Simulation summary

## Pd4Au3 in No. 71
r2SCAN results
remark: +3.60 eV on another face
energy of adsorption of OOH (r²SCAN meta-GGA): 3.85 eV

## (301) CuAu6Zn2 surface in No. 136, slab: large
r2SCAN results
energy of adsorption of OOH (r²SCAN meta-GGA): 3.38 eV

## (11-1) TmIrO4 surface in No. 13, slab: large
r2SCAN results
energy of adsorption of OOH (r²SCAN meta-GGA): 3.15 eV

## AcAgBi2 in No. 129
r2SCAN results
energy of adsorption of OOH (r²SCAN meta-GGA): 2.28 eV